r2SCAN+rVV10 predicts that Rb3Y3SnS8 (space group R-3m) has a 3p-projected electron count per S site in the occupied bands of 4.9 and an occupied S 3p band center relative to the valence band maximum of -1.43 eV.

r2SCAN+rVV10 predicts that Rb3Bi2PuS6 (space group C2/m) has a 4p-projected electron count per Rb site in the occupied bands of 6.0, an occupied Rb 4p band center relative to the valence band maximum of -11.47 eV, a 6s-projected electron count per Bi site in the occupied bands of 2.0, an occupied Bi 6s band center relative to the valence band maximum of -10.48 eV, a 6p-projected electron count per Bi site in the occupied bands of 2.1 and a 6d-projected electron count per Pu site in the occupied bands of 2.0.

DFT (r2SCAN) predicts that Nb₄AuB₂S (space group P6̄m2, No. 187) has a 4d-projected electron count per Nb site in the occupied bands of 4.1, a normalized first moment of the occupied Nb 4d projected density of states about E_F of -3.07 eV, a 5d-projected electron count per Au site in the occupied bands of 9.5, a normalized first moment of the occupied Au 5d projected density of states about E_F of -4.74 eV, a 2p-projected electron count per B site in the occupied bands of 2.4 and a normalized first moment of the occupied B 2p projected density of states about E_F of -3.12 eV.

DFT (r2SCAN) gives intermetallic V₆MnAl (space group Amm2, No. 38) a 3d-projected electron count per V site in the occupied bands of 4.0, a normalized first moment of the occupied V 3d projected density of states about E_F of -1.41 eV, a 3d-projected electron count per Mn site in the occupied bands of 5.8, a normalized first moment of the occupied Mn 3d projected density of states about E_F of -1.95 eV, a 3p-projected electron count per Al site in the occupied bands of 2.7 and a normalized first moment of the occupied Al 3p projected density of states about E_F of -2.77 eV.

r2SCAN+U predicts that Li₄Ni₃Fe₃Sn₂O₁₆ (space group Cm, No. 8) has a 3d-projected electron count per Ni site in the occupied bands of 8.0, an occupied Ni 3d band center relative to the valence band maximum of -4.03 eV, a 3d-projected electron count per Fe site in the occupied bands of 5.6, an occupied Fe 3d band center relative to the valence band maximum of -6.13 eV, a 5s-projected electron count per Sn site in the occupied bands of 0.6 and an occupied Sn 5s band center relative to the valence band maximum of -7.09 eV.

DFT (r2SCAN) predicts that niobium nickel silicide (NbNiSi) (space group Pnma, No. 62) has a 4d-projected electron count per Nb site in the occupied bands of 4.4, a normalized first moment of the occupied Nb 4d projected density of states about E_F of -2.75 eV, a 3d-projected electron count per Ni site in the occupied bands of 8.8, a normalized first moment of the occupied Ni 3d projected density of states about E_F of -2.59 eV, a 3p-projected electron count per Si site in the occupied bands of 3.0 and a normalized first moment of the occupied Si 3p projected density of states about E_F of -4.05 eV.

DFT (r2SCAN) gives intermetallic Hf₆PdBi₂ (space group P6̄2m, No. 189) a 6p-projected electron count per Bi site in the occupied bands of 3.5 and a normalized first moment of the occupied Bi 6p projected density of states about E_F of -3.95 eV.

DFT (r2SCAN) gives KHgBC₃N₃Cl (space group P2₁/c, No. 14) a 2p-projected electron count per C site in the occupied bands of 2.5, an occupied C 2p band center relative to the valence band maximum of -3.68 eV, a 2p-projected electron count per N site in the occupied bands of 3.6, an occupied N 2p band center relative to the valence band maximum of -2.61 eV, a 3p-projected electron count per Cl site in the occupied bands of 5.6 and an occupied Cl 3p band center relative to the valence band maximum of -1.00 eV.

r2SCAN+rVV10 gives Ca2LaCuSe4 (space group Cmcm) a 5d-projected electron count per La site in the occupied bands of 1.8, a 4f-projected electron count per La site in the occupied bands of 0.2, an occupied La 4f band center relative to the valence band maximum of -1.76 eV, a 3d-projected electron count per Cu site in the occupied bands of 9.8, an occupied Cu 3d band center relative to the valence band maximum of -1.92 eV and a 4p-projected electron count per Se site in the occupied bands of 5.1.

DFT (r2SCAN) gives gold germanide (Au₁₃Ge₂) (space group P1̄, No. 2) a 5d-projected electron count per Au site in the occupied bands of 9.7, a normalized first moment of the occupied Au 5d projected density of states about E_F of -4.35 eV, a 4s-projected electron count per Ge site in the occupied bands of 1.7, a normalized first moment of the occupied Ge 4s projected density of states about E_F of -8.71 eV, a 4p-projected electron count per Ge site in the occupied bands of 2.9 and a normalized first moment of the occupied Ge 4p projected density of states about E_F of -4.21 eV.

DFT (r2SCAN) gives intermetallic LuNiZn₄ (space group P6̄m2, No. 187) a 3d-projected electron count per Zn site in the occupied bands of 10 and a normalized first moment of the occupied Zn 3d projected density of states about E_F of -7.62 eV.

r2SCAN+rVV10 predicts that C₂₄H₂₇NO₆ (space group P1, No. 1) has a 2p-projected electron count per N site in the occupied bands of 3.6 and an occupied N 2p band center relative to the valence band maximum of -6.21 eV.